Computed values

DFT-r2SCAN run on orthorhombic BaFe2O2S2 (space group Fmmm) finished: density = 3.78 g/cm³, energy above competing phases = 118 meV/atom, cohesive energy = 4.87 eV/atom
r2SCAN+U run on monoclinic AgCuCoF6 (space group Pc) finished: density = 4.93 g/cm³, energy above competing phases = 38 meV/atom
r2SCAN+U run on Mg2CoWO6 (space group R3) finished: density = 6.08 g/cm³, energy above competing phases = 34 meV/atom
DFT-r2SCAN run on monoclinic Cu(NO3)2 (space group C2/c) finished: density = 2.34 g/cm³, energy above competing phases = 30 meV/atom, cohesive energy = 3.73 eV/atom
DFT-r2SCAN run on rock-salt CsF (space group Fm-3m) finished: density = 4.65 g/cm³, cohesive energy = 3.64 eV/atom [observed: density = 4.627 g/cm³ (NaCl structure), cohesive energy = 688 kJ/mol (atomization energy of the solid, per formula unit)]
r2SCAN+rVV10 run on orthorhombic CrI2 (space group Pbcn) finished: density = 5.43 g/cm³, energy above competing phases = 55 meV/atom, cohesive energy = 2.76 eV/atom, states at Fermi level = 0.29 per eV per atom [observed: CrI2 (phase not stated): density = 5.2 g/cm³, cohesive energy = 2.65 eV per atom (heats of formation)]
r2SCAN+D4 run on rhombohedral Ti2PTe2 (space group R-3m) finished: density = 5.68 g/cm³, energy above competing phases = -11 meV/atom, states at Fermi level = 0.39 per eV per atom
DFT-r2SCAN run on monoclinic Fe2In2Cr7S16 (space group Pm) finished: density = 3.90 g/cm³, energy above competing phases = 4 meV/atom, cohesive energy = 4.09 eV/atom
r2SCAN+rVV10 run on rhombohedral CsSnCl3 (space group R3m) finished: density = 3.50 g/cm³, cohesive energy = 3.33 eV/atom [observed: CsSnCl3 (monoclinic, P21/c): density = 3.46 g/cm³ (single crystal, X-ray density)]
DFT-r2SCAN run on monoclinic TaO2Te (space group P21/m) finished: density = 7.12 g/cm³, cohesive energy = 6.12 eV/atom
DFT-r2SCAN run on monoclinic Mg5Tl (space group Cm) finished: density = 3.83 g/cm³, energy above competing phases = 41 meV/atom, cohesive energy = 1.77 eV/atom, states at Fermi level = 0.36 per eV per atom
DFT-r2SCAN run on tetragonal CsCuF4 (space group I4/mcm) finished: density = 3.84 g/cm³, cohesive energy = 3.49 eV/atom